Calculated properties

[r²SCAN] In2Sc5Y (space group Pbam, #55): saturation magnetization = 0.23 T, spin polarization of the density of states at the Fermi level = 72 %
[r²SCAN+rVV10] Ba6P3O (space group Cmc21, #36): saturation magnetization = 0.029 T, spin polarization of the density of states at the Fermi level = 70 %
[r²SCAN] AlCr5 (space group Cmmm, #65): saturation magnetization = 0.44 T
[r²SCAN] AgScY4 (space group P4/mmm, #123): saturation magnetization = 0.048 T, spin polarization of the density of states at the Fermi level = -9 %
[r²SCAN+rVV10] C13H11CuN3O6 (space group P-1, #2): saturation magnetization = 0.037 T
[r²SCAN] In4La9 (space group I4/m, #87): saturation magnetization = 0.023 T, spin polarization of the density of states at the Fermi level = -14 %
[r²SCAN] CoNi6Rh (space group P4/mmm): saturation magnetization = 0.98 T, spin polarization of the density of states at the Fermi level = -68 %
[r²SCAN+rVV10] PuBr3 (space group C2/m): saturation magnetization = 0.49 T